According to r2SCAN+rVV10//rev-vdW-DF2, the dissociation of adsorbed Mo(OH) into adsorbed MoO and H on Mo(110) (remark: the same calculation in rev-vdW-DF2 missed its lab check) has an activation barrier relative to the adsorbed reactant of 0.65 eV.
According to rev-vdW-DF2, the dissociation of adsorbed CHCHCHC into adsorbed CCHCHC and H on Ru(10-11) (remark: this method missed its lab check) has an activation barrier relative to the adsorbed reactant of 0.45 eV.